When the lanthanum thallium telluride LaTl$_5$Te$_4$ [C2/m] is calculated with DFT-HSE06, the shortest distance between two atoms is 3.124 Å. We ran DFT-PBEsol on a neutral Cu-on-Al antisite defect ($\mathrm{Cu_{Al}}$) in intermetallic TiCuAl [P$\bar{6}$m2] (periodic cell with 36 atoms) and found that its density of states within about 0.4 eV of the Fermi level is 0.810 states/eV per atom. We ran DFT-PBEsol on a (100)-oriented surface of intermetallic Co$_2$PdNi [I$\bar{4}$m2] (3.6 Å thick layer) and found that its surface energy is 2.35 J/m². We ran DFT-PBEsol on a (100)-oriented surface of strontium nickel antimonide SrNi$_2$Sb$_2$ [P4/nmm] (8.9 Å thick layer) and found that its density of states within about 0.2 eV of the Fermi level is 0.590 states/eV per atom.